Calculations on UScCa2O6 [P21/c] with r2SCAN+U yield an enthalpy of formation of -3.6 eV per atom.
With DFT-r2SCAN, we obtain for PdNi3Hf3As4 [Pm] a B0 of 145 GPa.